DFT results

formula  symmetry  functional  result
tetragonal Ba₂CuPd₃Sn₄  P4̄m2, No. 115  r²SCAN  dNN(Cu–Sn) 2.68 angstrom; dNN(Pd–Sn) 2.68 angstrom; dNN(Ba–Pd) 3.56 angstrom
monoclinic Br₃ClU  C2/m, No. 12  r2SCAN+rVV10  dNN(U–Br) 2.65 angstrom; dNN(U–Cl) 2.67 angstrom
orthorhombic AgCe₂RbSe₄  Cmcm, No. 63  r2SCAN+rVV10  dNN(Ag–Se) 2.62 angstrom; dNN(Ce–Se) 2.96 angstrom; dNN(Rb–Se) 3.34 angstrom
monoclinic I₆K₂Rb₃Tl  C2/m, No. 12  r2SCAN+rVV10  dNN(K–I) 3.51 angstrom; dNN(Tl–I) 3.52 angstrom; dNN(Rb–I) 3.62 angstrom
Pd3Al  I4/mcm  r²SCAN  dNN(Pd–Al) 2.51 angstrom
orthorhombic Fe₂GeLaN  Cmcm, No. 63  r²SCAN  dNN(Fe–N) 1.89 angstrom; dNN(Fe–Ge) 2.50 angstrom; dNN(La–N) 2.68 angstrom
LaCoPN  P4/nmm  r²SCAN  dNN(P–N) 1.73 angstrom; dNN(Co–P) 2.21 angstrom; dNN(La–N) 2.52 angstrom
(NH4)2TiF6  P-3m1  r2SCAN+rVV10  dNN(N–H) 1.02 angstrom; dNN(Ti–F) 1.88 angstrom
monoclinic EuGe₂O₇V  C2, No. 5  r2SCAN+U  dNN(Ge–O) 1.73 angstrom; dNN(V–O) 1.91 angstrom; dNN(Eu–O) 2.31 angstrom
orthorhombic Cl₃IK₂Pd  Amm2, No. 38  r2SCAN+rVV10  dNN(Pd–Cl) 2.32 angstrom; dNN(Pd–I) 2.59 angstrom; dNN(K–Cl) 3.16 angstrom
orthorhombic CuNaO₄Pb  Imma, No. 74  r²SCAN  dNN(Cu–O) 1.87 angstrom; dNN(Pb–O) 2.12 angstrom; dNN(Na–O) 2.17 angstrom
KH4C2PO6  P21  r²SCAN  dNN(H–O) 1.03 angstrom; dNN(H–C) 1.09 angstrom; dNN(C–O) 1.23 angstrom; dNN(P–O) 1.50 angstrom; dNN(K–O) 2.70 angstrom
monoclinic HoK₂Te₄Y  P2/m, No. 10  r2SCAN+rVV10  dNN(Ho–Te) 3.08 angstrom; dNN(Y–Te) 3.09 angstrom; dNN(K–Te) 3.47 angstrom
TlCeF6  Fm-3m  r²SCAN  dNN(Ce–F) 2.19 angstrom; dNN(Tl–F) 2.32 angstrom
monoclinic PbRb₂Se₄Sn₂  C2/m, No. 12  r2SCAN+rVV10  dNN(Sn–Se) 2.63 angstrom; dNN(Pb–Se) 3.06 angstrom; dNN(Rb–Se) 3.36 angstrom
orthorhombic Cr₂S₄Y  Imma, No. 74  r²SCAN  dNN(Cr–S) 2.41 angstrom; dNN(Y–S) 2.68 angstrom
rhombohedral EuO₆Sr₂Ta  R3̄, No. 148  r²SCAN  dNN(Ta–O) 2.00 angstrom; dNN(Eu–O) 2.29 angstrom; dNN(Sr–O) 2.50 angstrom
CaZrSb2  R-3m  r2SCAN+rVV10  dNN(Zr–Sb) 2.94 angstrom; dNN(Ca–Sb) 3.13 angstrom
orthorhombic HgRbSmTe₃  Cmcm, No. 63  r2SCAN+rVV10  dNN(Hg–Te) 2.79 angstrom; dNN(Sm–Te) 3.16 angstrom; dNN(Rb–Te) 3.66 angstrom
Ra2AmNbO6  Fm-3m  r²SCAN  dNN(Nb–O) 2.01 angstrom; dNN(Am–O) 2.33 angstrom; dNN(Ra–O) 3.07 angstrom
orthorhombic Al₄Au₄Ca₃  Immm, No. 71  r²SCAN  dNN(Au–Al) 2.64 angstrom; dNN(Ca–Au) 3.03 angstrom
trigonal I₆TaV  P3̄1m, No. 162  r2SCAN+U+rVV10  dNN(Ta–I) 2.79 angstrom; dNN(V–I) 2.83 angstrom
hexagonal Ga₉Ir₂La  P6/mmm, No. 191  r²SCAN  dNN(Ir–Ga) 2.34 angstrom; dNN(La–Ga) 3.43 angstrom
tetragonal Al₂Rh₃Ti  P4/mmm, No. 123  r²SCAN  dNN(Rh–Al) 2.60 angstrom; dNN(Ti–Rh) 2.63 angstrom
HfPd8Zn2  C2/m  r²SCAN  dNN(Pd–Zn) 2.59 angstrom; dNN(Hf–Pd) 2.70 angstrom
monoclinic Br₈CeNa₂Pu  P2/m, No. 10  r2SCAN+U  dNN(Pu–Br) 2.85 angstrom; dNN(Ce–Br) 2.86 angstrom; dNN(Na–Br) 2.92 angstrom
orthorhombic DyFe₆Sn₆  Cmcm, No. 63  r²SCAN  NN Fe–Fe separation 2.70 angstrom; dNN(Fe–Sn) 2.70 angstrom; dNN(Dy–Sn) 3.01 angstrom
tetragonal Ru₃Y₅  I4/mcm, No. 140  r²SCAN  NN Ru–Ru separation 2.44 angstrom; dNN(Y–Ru) 2.89 angstrom
Ti5GaSn2  I4/mcm  r²SCAN  NN Ga–Ga separation 2.56 angstrom; NN Ti–Ti separation 2.56 angstrom; dNN(Ti–Ga) 2.73 angstrom; dNN(Ti–Sn) 2.78 angstrom
KTl2BrF2  P21/m  r2SCAN+rVV10  dNN(Tl–F) 2.38 angstrom; dNN(K–F) 2.57 angstrom; dNN(Tl–Br) 3.08 angstrom
MgAg6Zn2  C2/c  r²SCAN  dNN(Ag–Zn) 2.69 angstrom; dNN(Mg–Ag) 2.83 angstrom
hexagonal GeNi₆Zn  P6̄m2, No. 187  r²SCAN  NN Ni–Ni separation 2.47 angstrom; dNN(Ni–Zn) 2.49 angstrom; dNN(Ni–Ge) 2.50 angstrom